Computed values

We ran r2SCAN-D4/SMD//B3LYP-D4 on the aqueous cleavage of the Si-O bond of Si(OH)3-OAs(OH)2 (a cluster model of arsenic-doped oxide) by F⁻ (3 additional explicit water molecules, 1 M etchant, associative mechanism) (remark: this method missed its lab check; the change with temperature is unreliable) and found that its per-bond log10 TST rate (rate in s⁻¹) for 1 M etchant at T = 80 °C is 6.1.